DFT results

Q: What does rev-vdW-DF2//r2SCAN+rVV10 give for initially bare cubic TaN(100) after substitution of 5.2 N per nm², each by 2 O (lateral cell area of 0.77 nm²) (remark: a rebuilt layer, which a real surface needn't reach; the slab may be too thin; the starting surface has a lower form)?
A: The work function is 5.21 eV and the change in work function from the unmodified surface is 1.69 eV.

Task: estimate the r2SCAN on r2SCAN+rVV10 geometries result for a surface N atom (bonded to 2 H and Ga, and to Ga of the adsorbate; donating an H bond to N; level with the adsorbate-free surface's top heavy atom) beside the adsorbed product of the step N-H* + GaMe3 → N-GaMe2* + CH4 on (10-10) surface of GaN with one NH2 group bound to each outermost gallium atom and one hydrogen atom to each outermost nitrogen atom (coverage = 1.01/nm2) (remark: the product may have lower forms).
Answer: Bader charge of N (ground state) -1.41 e and Bader charge of N (with the core hole, counting its charge) -1.33 e

Task: estimate the harmonic transition-state theory on r2SCAN+rVV10//rev-vdW-DF2 result for SiHCl3* dissociation to SiHCl2* and Cl* on the Co/Si-terminated CoSi(100) surface with 13.7 preadsorbed Si atoms per nm² (simulation cell of 1.17 nm² in the surface plane) (remark: the same calculation in rev-vdW-DF2 missed its lab check on clean surfaces' barriers; the saddle is mainly another motion than the bond's breaking; the slab's lower magnetic state isn't used).
Answer: log10 of the forward rate constant in s⁻¹ (200 °C) 5.1, log10 of the forward rate constant in s⁻¹ (300 °C) 6.3, log10 of the forward rate constant in s⁻¹ (400 °C) 7.2, log10 of the backward rate constant in s⁻¹ (300 °C, per site at unit coverages) -2.8 and log10 of the reaction probability per collision from the gas (300 °C) -6.1

Task: estimate the r2SCAN with semicore states result for an O atom (bonded to 1 In, 1 Ga and 1 Zn at 1.82 to 2.09 Å) (the higher in coupling of 2 such) in non-crystalline In–Ga–Zn oxide with [In]:[Ga]:[Zn] = 3:1:1 (non-defective cell, melt-quench realization 8) (remark: such values missed their lab check; a learned potential made the glass).
Answer: quadrupole coupling C_Q of ¹⁷O 4.68 MHz

Task: estimate the r2SCAN+rVV10 result for a loss peak (mostly the bend of OH bonded to Si) in the infrared difference spectrum (after less before, reacting groups only, field normal to the surface, 20 cm-1 line width) of the step Sn-O-H* + HfCl4 → Sn-O-HfCl3* + HCl (earlier: SnCl4 binds at O-H and loses Cl as HCl, then H2O replaces the grafted group's Cl with OH, releasing HCl (three times)) on α-cristobalite SiO2(101) surface with 4.9 single silanol groups per nm² (lateral cell size 1.6 nm²) (remark: such values missed their lab check in r2SCAN+rVV10; the product may have lower forms).
Answer: harmonic wavenumber 1100 cm-1

Q: What does LAK on r2SCAN geometries give for Si (Fd-3m) doped with 0.781 at.% substitutional V (3.9×10²⁰ cm⁻³) (periodic neutral impurities, r2SCAN lattice of the undoped host, spin-orbit coupling neglected) (remark: not checked against measurements; its carriers are neither clearly free nor bound)?
A: The band velocity relative to the undoped band's (corrected for the array's band folding, valence band, at the level that one hole per dopant would reach) is 0.64, the spectral weight kept by the unfolded band (valence band, at the level that one hole per dopant would reach) is 63 %, the share of the band on V (valence band, at the level that one hole per dopant would reach) is 23 % and the share of the band on the replaced atom before doping (valence band, at the level that one hole per dopant would reach) is 0.8 %.

Task: estimate the r2SCAN+rVV10 result for one HF molecule in BSG dielectric containing four boron atoms per 15 silicon atoms (represented by Si30B8O72) (most favorable site in one cell, center to nearest glass atom 2.53 Å before insertion, shortest contact after insertion 1.62 Å for H–O, no thermal motion) (remark: the glass is a bond-switching model).
Answer: Bader charge of the molecule -0.04 e, bond length in the molecule 0.961 Å, largest displacement of an atom of the glass 0.27 Å and strain energy of the glass 0.11 eV

Q: What does HSE06 give for a N–Sn defect pair (N_{i}–Sn_{Hf}) in monoclinic hafnia [P21/c] (charge +2, spin 1/2, about C1 symmetry, nucleus: Hf with 7 O at 2.02 to 2.26 Å and 1 N at 2.94 Å, 2.94 Å from the atom with the most spin) (remark: the isotropic part lacks core polarization)?
A: The isotropic ¹⁷⁷Hf hyperfine coupling a is 22.3 MHz and the axial ¹⁷⁷Hf hyperfine coupling b (A∥ = a + 2b) is 1.46 MHz.

Task: estimate the optB86b-vdW on r2SCAN geometries result for Os on Zr's site in ZrB2 [P6/mmm] (rich limits set by the pure elements or spontaneous vacancies, ignoring other compounds) (remark: not checked against measurements; may not be converged with the cell's size).
Answer: solution energy (Zr-rich, Os from bulk Os) 5.12 eV and solution energy (B-rich, Os from bulk Os) 1.96 eV

Q: What does DD-r2SCAN + one-dimensional multiphonon theory with HSE06 coupling give for C on Si's site next to interstitial H in zinc-blende SiGe [F-43m] (an ordered alloy, net spin 1 μB at charge 0 and 0 μB at charge -1, in a metastable form at charge -1) (remark: the same atoms are lower as another defect; such values missed their lab check badly, and real capture can be far faster)?
A: The direct multiphonon capture cross-section at 300 K (electron capture at charge 0) is 4.1e-14 cm².

Task: estimate the r2SCAN+rVV10 result for the reaction O-H* + TiCl4 → O-TiCl3* + HCl (first ligand exchange) on hydroxylated hexagonal La2O3(0001) with a surface OH concentration of 10.0 × 10¹⁴ cm⁻² (1.20 nm² slab cell) (remark: other bonds change too; the saddle covers only part of the step).
Answer: zero-point correction to the activation barrier (from the adsorbed state) 0.02 eV

Q: What does r2SCAN+rVV10 on rev-vdW-DF2 geometries give for an ordered monolayer of the amine C4H11N (R-NH2 → RNH2*, R = butyl) on bare RuO2(110) surface (remark: this kind of calculation missed its lab check; r2SCAN+rVV10's magnetism here may be an artefact; at one density or more, without spin, though the layer may be magnetic)?
A: The packing density with the lowest energy per molecule (out of 2.55, 3.4 and 5.1) is 2.55 molecules/nm².